Calculated properties

Task: estimate the r2SCAN+rVV10 result for the 180° domain wall on the (10$\bar{1}$0) plane in wurtzite Al$_{0.750}$Lu$_{0.250}$N (zigzag inversion domain boundary (IDB*), single random configuration of 216 sites).
Answer: single-domain lattice parameter a 3.264 Å and c (single domain) 5.065 Å

Task: estimate the r²SCAN result for ZrO$_{2}$:(Sc,Ta) in the polar Pca2₁ phase, on 6.25% and 6.25% of cation sites respectively (relaxed lattice parameters and positions (zero stress), one Zr$_{28}$Sc$_{2}$Ta$_{2}$O$_{64}$ SQS, no configurational averaging) (remark: not checked against measurements).
Answer: a-axis lattice parameter 5.274 Å, lattice constant b 5.055 Å and lattice constant c 5.084 Å